{"compound": "hexagonal La2O3", "system": "Ni atom occupying a La lattice site, charge +1, spin 2, about Cs symmetry, nucleus: Ni with 4 O at 1.86 to 1.93 Å, part of the defect and with the most spin", "method": "HSE06", "remark": "transition-metal guests' couplings missed their lab check; a lower, rearranged state exists; the orbital term is left out, and may be large", "⁶¹Ni anisotropic hyperfine interaction constant b (A_∥ = a + 2b) [MHz]": 14.8}
{"compound": "diamond cubic Si", "space_group": "Fd-3m, No. 227", "system": "defect pair of an In substitutional and a Ni interstitial defect, charge 0, spin 1/2, about Cs symmetry, nucleus: Ni with 5 Si at 2.27 to 2.37 Å and 1 In at 2.53 Å, part of the defect and with the most spin", "method": "HSE06", "remark": "transition-metal guests' couplings missed their lab check; the orbital term is left out, and may be large", "⁶¹Ni anisotropic hyperfine interaction constant b (A_∥ = a + 2b) [MHz]": 42.9}